DFT-r2SCAN gives hexagonal CsTl(NO3)2 [P-6m2, no. 187] a total magnetic moment per atom of 0.00 Bohr magnetons per atom. r2SCAN+D4 predicts that trigonal TiTeS [P3m1, no. 156] has a total magnetic moment per atom of 0.00 Bohr magnetons per atom. DFT-r2SCAN predicts that tetragonal NaTlBa2Te4 [I-42m, no. 121] has a total magnetic moment per atom of 0.00 Bohr magnetons per atom. r2SCAN+rVV10 predicts that trigonal Pb3HfSiS7 [P-3, no. 147] has a total magnetic moment per atom of 0.00 Bohr magnetons per atom. DFT-r2SCAN predicts that orthorhombic LiAl(CN2)2 [Pbcn, no. 60] has a total magnetic moment per atom of 0.00 Bohr magnetons per atom. DFT-r2SCAN predicts that rhombohedral HfNb4C3N2 [R-3m, no. 166] has a total magnetic moment per atom of 0.00 Bohr magnetons per atom. r2SCAN+rVV10 gives PdTe2 [P-3m1] a total magnetic moment per atom of 0.00 Bohr magnetons per atom. r2SCAN+rVV10 gives orthorhombic Zn3F7 [Pmmm, no. 47] a total magnetic moment per atom of 0.00 Bohr magnetons per atom. r2SCAN+rVV10 gives tetragonal lanthanum oxytelluride [I4/mmm, no. 139] a total magnetic moment per atom of 0.00 Bohr magnetons per atom. r2SCAN+rVV10 predicts that YBr4O(ClO2) [Pc] has a total magnetic moment per atom of 0.00 Bohr magnetons per atom. optB86b-vdW gives AlPS4 [P-42m] a total magnetic moment per atom of 0.00 Bohr magnetons per atom. HSE06+D3 gives 2H-SnS2 [P-3m1] a total magnetic moment per atom of 0.00 Bohr magnetons per atom. DFT-PBEsol predicts that rhombohedral sodium vanadium trioxide [R-3, no. 148] has a total magnetic moment per atom of 0.00 Bohr magnetons per atom. DFT-r2SCAN gives hexagonal La2Au6Si3 [P-62m, no. 189] a total magnetic moment per atom of 0.00 Bohr magnetons per atom. DFT-r2SCAN gives Sr2VO4(OH) [P21/c] a total magnetic moment per atom of 0.00 Bohr magnetons per atom. DFT-r2SCAN gives hexagonal Mg3N [P6_3/mmc, no. 194] a total magnetic moment per atom of 0.00 Bohr magnetons per atom. DFT-r2SCAN predicts that triclinic CsHfF5 [P1, no. 1] has a total magnetic moment per atom of 0.00 Bohr magnetons per atom. r2SCAN+rVV10 gives orthorhombic NaTa2O4N [Cmmm, no. 65] a total magnetic moment per atom of 0.00 Bohr magnetons per atom. r2SCAN+rVV10 predicts that orthorhombic Na2TeI2Cl4 [Pnnm, no. 58] has a total magnetic moment per atom of 0.00 Bohr magnetons per atom. DFT-PBEsol gives tetragonal PaRh2Cu [P4/mmm, no. 123] a total magnetic moment per atom of 0.00 Bohr magnetons per atom. DFT-r2SCAN gives rhombohedral GaRhO3 [R-3, no. 148] a total magnetic moment per atom of 0.00 Bohr magnetons per atom. r2SCAN+rVV10 gives tetragonal BaAg2TiS4 [I-42m, no. 121] a total magnetic moment per atom of 0.00 Bohr magnetons per atom. DFT-PBE predicts that BSeF [Amm2] has a total magnetic moment per atom of 0.00 Bohr magnetons per atom. DFT-r2SCAN predicts that BaAuGe [P213] has a total magnetic moment per atom of 0.00 Bohr magnetons per atom.